VMnB2 in Amm2 by derived from the RPA on formation and cohesion (on r²SCAN's orbitals) → gravimetric heat of formation (RPA, exothermic positive) 1.778 kJ/g